First-principles data

PET-OMat-S (machine-learned potential) run on ScVInC [No. 187] finished: enthalpy of formation = -0.46 eV per atom
DFT (r2SCAN) run on Cu2SnWO6 [R-3] finished: enthalpy of formation = -1.54 eV per atom
DFT (PBE) run on Ba2TiCrO6 [P4/mmm] finished: enthalpy of formation = -2.72 eV per atom
DFT (PBEsol) run on Ga₄AlP₂As₃ [No. 119] finished: enthalpy of formation = -0.37 eV per atom